First-principles data

Crystal; Space group; Functional; Shear modulus μ [GPa]; E-modulus [GPa]
Ga14O20S; P-1; r²SCAN; 72; 190
GdTiNbO6 (gadolinium titanium niobium oxide); Pnc2; r²SCAN; 77; 200
Ge6SiO8; F-43m; r²SCAN; 24; 61
Mn3Ni2Si (manganese nickel silicide); Fd-3m; r²SCAN; 90; 221
CoGaO3 (cobalt gallium oxide); C2/m; r²SCAN; 89; 232
Lu6Bi9MgTe24 (lutetium bismuth magnesium telluride); R3m; r²SCAN+rVV10; 14; 35
Sc6As5Se; P-6m2; r²SCAN; 61; 149
weberite Cd2Sb2O7; -; r²SCAN+rVV10; 88; 227
CaCN2; R-3m; r²SCAN; 19; 53
Mg2ScSbN4; P2/c; r²SCAN+rVV10; 146; 346
Co3GeAs2; P-62m; r²SCAN; 64; 169
KAc2SbTe2; P-3m1; r²SCAN+rVV10; 20; 50
orthorhombic CuGeO3; Pmma; r²SCAN+rVV10; 34; 86
Cu24Ge7Sb; Imm2; r²SCAN; 49; 131
brannerite-type MnV2O6; C2/m; r²SCAN+U; 46; 117
Li2FeO3 (lithium iron oxide); C2/m; r²SCAN+U; 74; 179